First-principles data

[r2SCAN meta-GGA] Hf4GaBi intermetallic in I422: Hf 5d PDOS at E_F (states/eV/Hf atom) = 0.41, Ga 4s PDOS at E_F (states/eV/Ga atom) = 0.013, Ga 4p PDOS at E_F (states/eV/Ga atom) = 0.12, Bi 6s PDOS at E_F (states/eV/Bi atom) = 0.006, Bi 6p PDOS at E_F (states/eV/Bi atom) = 0.050
[r2SCAN meta-GGA] Ti3AuC in Pm-3m: Ti 3d PDOS at E_F (states/eV/Ti atom) = 0.56, Au 5d PDOS at E_F (states/eV/Au atom) = 0.10, C 2p PDOS at E_F (states/eV/C atom) = 0.037
[r2SCAN meta-GGA] Hf4CoAu intermetallic in P4/mmm: Hf 5d PDOS at E_F (states/eV/Hf atom) = 0.63, Co 3d PDOS at E_F (states/eV/Co atom) = 0.50, Au 5d PDOS at E_F (states/eV/Au atom) = 0.090
[r2SCAN meta-GGA] Pt2Cu2Zn7 intermetallic in Imm2: Pt 5d PDOS at E_F (states/eV/Pt atom) = 0.19, Cu 3d PDOS at E_F (states/eV/Cu atom) = 0.078, Zn 3d PDOS at E_F (states/eV/Zn atom) = 0.007
[r2SCAN meta-GGA] CSSc4 in C2/m: Sc 3d PDOS at E_F (states/eV/Sc atom) = 0.76, C 2p PDOS at E_F (states/eV/C atom) = 0.077, S 3p PDOS at E_F (states/eV/S atom) = 0.036
[r2SCAN meta-GGA] HfVRh4Zn2 intermetallic in P4/mmm: Hf 5d PDOS at E_F (states/eV/Hf atom) = 0.22, V 3d PDOS at E_F (states/eV/V atom) = 1.28, Rh 4d PDOS at E_F (states/eV/Rh atom) = 0.37, Zn 3d PDOS at E_F (states/eV/Zn atom) = 0.005
[r2SCAN meta-GGA] erbium nickel silicide ErNiSi3 in Cmmm: Er 5d PDOS at E_F (states/eV/Er atom) = 0.42, Ni 3d PDOS at E_F (states/eV/Ni atom) = 0.22, Si 3p PDOS at E_F (states/eV/Si atom) = 0.14
[r2SCAN meta-GGA] CaIrSn2 intermetallic in Cmcm: Ca 3d PDOS at E_F (states/eV/Ca atom) = 0.25, Ir 5d PDOS at E_F (states/eV/Ir atom) = 0.34, Sn 5s PDOS at E_F (states/eV/Sn atom) = 0.040, Sn 5p PDOS at E_F (states/eV/Sn atom) = 0.28
[r2SCAN meta-GGA] yttrium tantalum zinc carbide Y2Ta4Zn3C3 in C2/c: Y 4d PDOS at E_F (states/eV/Y atom) = 0.46, Ta 5d PDOS at E_F (states/eV/Ta atom) = 0.65, Zn 3d PDOS at E_F (states/eV/Zn atom) = 0.016, C 2p PDOS at E_F (states/eV/C atom) = 0.12
[r2SCAN meta-GGA] Ti6Ir5Ga in C2/m: Ti 3d PDOS at E_F (states/eV/Ti atom) = 0.33, Ir 5d PDOS at E_F (states/eV/Ir atom) = 0.10, Ga 4s PDOS at E_F (states/eV/Ga atom) = 0.035, Ga 4p PDOS at E_F (states/eV/Ga atom) = 0.11
[r2SCAN meta-GGA] EuNpO4(OH)·H2O in P-1: Eu 5d PDOS at E_F (states/eV/Eu atom) = 0.023, Eu 4f PDOS at E_F (states/eV/Eu atom) = 3.14, Np 6d PDOS at E_F (states/eV/Np atom) = 0.004, Np 5f PDOS at E_F (states/eV/Np atom) = 2.53, O 2p PDOS at E_F (states/eV/O atom) = 0.033, H 1s PDOS at E_F (states/eV/H atom) = 0.00
[r2SCAN meta-GGA] lanthanum rhodium copper silicide LaRhCuSi2 in I-4m2: La 5d PDOS at E_F (states/eV/La atom) = 0.74, La 4f PDOS at E_F (states/eV/La atom) = 0.082, Rh 4d PDOS at E_F (states/eV/Rh atom) = 1.07, Cu 3d PDOS at E_F (states/eV/Cu atom) = 0.21, Si 3p PDOS at E_F (states/eV/Si atom) = 0.42
[r2SCAN meta-GGA] magnesium niobium nitride Mg5Nb3N8 in R-3m: Nb 4d PDOS at E_F (states/eV/Nb atom) = 0.60, N 2p PDOS at E_F (states/eV/N atom) = 0.097
[r2SCAN meta-GGA] UCuGe in P-6m2: U 6d PDOS at E_F (states/eV/U atom) = 0.44, U 5f PDOS at E_F (states/eV/U atom) = 1.45, Cu 3d PDOS at E_F (states/eV/Cu atom) = 0.087, Ge 4s PDOS at E_F (states/eV/Ge atom) = 0.009, Ge 4p PDOS at E_F (states/eV/Ge atom) = 0.18
[r2SCAN meta-GGA] BaYSn3 in Cmcm: Ba 5d PDOS at E_F (states/eV/Ba atom) = 0.54, Y 4d PDOS at E_F (states/eV/Y atom) = 0.62, Sn 5s PDOS at E_F (states/eV/Sn atom) = 0.031, Sn 5p PDOS at E_F (states/eV/Sn atom) = 0.31
[r2SCAN meta-GGA] Ta8Mo intermetallic in I4/mmm: Ta 5d PDOS at E_F (states/eV/Ta atom) = 0.96, Mo 4d PDOS at E_F (states/eV/Mo atom) = 0.76